Computed values

When Cr2MoVN4 (space group P-6m2) (-1.5% biaxial strain in the (0001) plane) is calculated with MACE-MPA-0 (machine-learned potential), the energy relative to the unstrained cell is 6.613 meV/atom and the mean in-plane stress, positive in tension is -8.111 GPa.
When Ni2Ag2In5Bi (space group P3m1) (-1.5% biaxial strain in the (0001) plane) is calculated with SevenNet-0 (machine-learned potential), the energy relative to the unstrained cell is 2.028 meV/atom and the mean in-plane stress, positive in tension is -1.048 GPa.
We ran GFN1-xTB (tight binding) on InAl3As2P2 (space group P3m1, trigonal) (-1% uniaxial strain parallel to [11-20]) and found that its energy relative to the unstrained cell is 0.526 meV/atom and its uniaxial stress, positive in tension is -0.758 GPa.
When Cu4Al (space group P2_13, cubic) ((110) in-plane biaxial strain of -2%) is calculated with r2SCAN meta-GGA, the energy relative to the unstrained cell is 7.750 meV/atom and the mean in-plane stress, positive in tension is -4.901 GPa.
When CsInBiH (space group P3m1, trigonal) ((0001) in-plane biaxial strain of +1%) is calculated with MACE-MPA-0 (machine-learned potential), the energy relative to the unstrained cell is 0.849 meV/atom and the mean in-plane stress, positive in tension is 0.398 GPa.
When Cu5AuSn2 (space group Amm2, orthorhombic) ((001)-plane biaxial strain: -2.25%, cell clamped out of plane) is calculated with SevenNet-l3i5 (machine-learned potential), the energy relative to the unstrained cell is 11.72 meV/atom and the mean in-plane stress, positive in tension is -5.714 GPa.
We ran HSE06 hybrid DFT on Sb2Te3 (space group R-3c) (+2% uniaxial strain along [1-100]) and found that its energy relative to the unstrained cell is -5.135 meV/atom and its uniaxial stress, positive in tension is -0.204 GPa.
We ran r2SCAN meta-GGA on Cd2Zr3O8 (space group C2/m, monoclinic) ((010) in-plane biaxial strain of +1.5%) and found that its energy relative to the unstrained cell is 4.128 meV/atom and its mean in-plane stress, positive in tension is 3.279 GPa.
We ran GGA-PBEsol on In5AlAs4Sb2 (space group Pmm2, orthorhombic) (+3.6% [010]/[100] shear strain) and found that its energy relative to the unstrained cell is 1.928 meV/atom and its shear stress is 0.597 GPa.
We ran PET-OMat-S (machine-learned potential) on CrCo3S4 (space group P-43m, cubic) ((001) in-plane biaxial strain of +1%) and found that its energy relative to the unstrained cell is 1.361 meV/atom and its mean in-plane stress, positive in tension is 1.232 GPa.
We ran PET-MAD-S 1.6 (machine-learned potential) on MgCd3S2Se2 (space group R3m) (+1% biaxial strain in the (0001) plane) and found that its energy relative to the unstrained cell is 1.620 meV/atom and its mean in-plane stress, positive in tension is 1.237 GPa.
When Ti3Sn (space group Pm-3m) (-1.6% biaxial strain in the (001) plane) is calculated with SevenNet-0 (machine-learned potential), the energy relative to the unstrained cell is 2.069 meV/atom and the mean in-plane stress, positive in tension is -1.169 GPa.
We ran EAM (force field) on fcc Cu (-1.5% uniaxial strain parallel to [001]) and found that its energy relative to the unstrained cell is 0.538 meV/atom and its uniaxial stress, positive in tension is -0.947 GPa.
We ran SevenNet-l3i5 (machine-learned potential) on Fe7Pd9 (space group I4/mmm) (+1% biaxial strain in the (110) plane) (remark: not the ground state; doubtful: it relaxed to a cell whose proportions differ from the given one's by over 8%) and found that its energy relative to the unstrained cell is 2.773 meV/atom and its mean in-plane stress, positive in tension is 3.174 GPa.
We ran r2SCAN meta-GGA on Au9InSn2 (space group P-6m2) (-3% biaxial strain in the (0001) plane) (remark: doubtful) and found that its energy relative to the unstrained cell is 6.739 meV/atom.
When Y2FeC2 (space group C2/m) (-1.5% biaxial strain in the (001) plane) is calculated with PET-OMat-S (machine-learned potential), the energy relative to the unstrained cell is 5.157 meV/atom and the mean in-plane stress, positive in tension is -3.677 GPa.
When chalcopyrite AgAlSe2 ((001) in-plane biaxial strain of -1%) is calculated with r2SCAN meta-GGA, the energy relative to the unstrained cell is 0.848 meV/atom and the mean in-plane stress, positive in tension is -0.555 GPa.
We ran GAM on delafossite AgInO2 ((11-20) in-plane biaxial strain of -3%) and found that its energy relative to the unstrained cell is 20.75 meV/atom and its mean in-plane stress, positive in tension is -6.990 GPa.
We ran MACE-MPA-0 (machine-learned potential) on L12 Fe3Ga (space group Pm-3m, cubic) (-1.5% uniaxial strain parallel to [111]) and found that its energy relative to the unstrained cell is 2.079 meV/atom and its uniaxial stress, positive in tension is -3.654 GPa.
When In5Sn2 (space group C2/m, monoclinic) (+1.5% uniaxial strain parallel to [100]) is calculated with MACE-MPA-0 (machine-learned potential), the energy relative to the unstrained cell is 0.133 meV/atom and the uniaxial stress, positive in tension is 0.088 GPa.
When Zn3N2 (space group Fmmm, orthorhombic) (-1.2% uniaxial strain parallel to [001]) is calculated with PET-MAD-S 1.6 (machine-learned potential), the energy relative to the unstrained cell is 1.659 meV/atom and the uniaxial stress, positive in tension is -3.827 GPa.
When Pt5Cu2Al7 (space group Cmmm) (-2.4% biaxial strain in the (001) plane, other dimensions held) is calculated with r2SCAN meta-GGA (remark: doubtful), the energy relative to the unstrained cell is 21.71 meV/atom.
We ran SevenNet-0+D3(BJ) (machine-learned potential) on CH8N4O4Te (space group P-1, triclinic) ((100)-plane biaxial strain: +2%, cell clamped out of plane) and found that its energy relative to the unstrained cell is 1.073 meV/atom and its mean in-plane stress, positive in tension is 0.858 GPa.
When Hf3ZrS8 (space group R-3m, rhombohedral) (+1.2% uniaxial strain parallel to [1-100]) is calculated with SevenNet-l3i5+D3(BJ) (machine-learned potential), the energy relative to the unstrained cell is 1.129 meV/atom and the uniaxial stress, positive in tension is 1.364 GPa.